Compound & Space group & Theory & E$_{form}$ [eV per atom] & experimental value \\
\hline
chromium antimony trisulfide (CrSbS$_3$) & Pnma, #62 & DFT-r2SCAN & -0.7 & - \\
VReO$_6$ & C2, #5 & DFT-r2SCAN & -2.0 & - \\
CaPbSb$_2$Br$_4$ & P3m1, #156 & r2SCAN+rVV10 & -1.2 & - \\
BiTe$_3$ & R$\bar{3}$m, #166 & optB86b-vdW & -0.1 & - \\
LuAu$_3$ & Pmmn, #59 & r2SCAN+rVV10 & -0.7 & - \\
rubidium tantalate (RbTaO$_3$) & Amm2, #38 & DFT-r2SCAN & -2.8 & - \\
antifluorite lithium oxide & - & PBE0 & -1.9 & formation enthalpy = -142.4 kcal/mol (fluorite type, 298 K) \\
Ca$_3$HfBi$_5$ & P6$_3$/mcm, #193 & r2SCAN+rVV10 & -0.7 & - \\